Simulation summary

Task: estimate the rev-vdW-DF2 result for a substitutional Bi impurity at the Te site in alpha-MoTe₂ (site fraction 1/16).
Answer: lattice constant a 3.539 Å, lattice constant c 13.90 Å, mean distance from the doped site to its 3 nearest neighbours 2.866 Å and change in volume per atom -0.864 %

Task: estimate the PBEsol result for the (010) surface of Mn3Pd2Au (Cmmm) (18.1 Å film).
Answer: mean distance to the nearest neighbour 2.682 Å, distance between the film's outermost nuclei 16.38 Å and shortest distance between two atoms 2.633 Å